Computed values

Within HSE06 ΔSCF on r2SCAN geometries, Au on Zr's site in monoclinic ZrO2 (space group P21/c) (charge -1, atom: Au with 4 O at 1.96 to 2.03 Å, part of the defect) (remark: such values missed their lab check, which had only other elements; the frozen core may make Au's shifts too large) is found to have an Au 4f XPS chemical shift vs. Au on the Zr site (q = -3) of 3.01 eV.